First-principles data

We ran ωB97M-V//ωB97X-D3(BJ) on dissociative electron attachment to gas-phase GeCl3(NSi2H6) yielding Cl⁻ and GeCl2(NSi2H6) (remark: not checked against measurements) and found that its thermochemical threshold at 0 K is 0.31 eV. We ran RPBE//rev-vdW-DF2 on cleavage of CHOH* into CH* and OH* on PtSi(011) terminated by Si (axis convention b < a < c) (remark: not checked against measurements; the surface itself rearranges) and found that its reaction energy at infinite separation of the adsorbed species is -0.95 eV.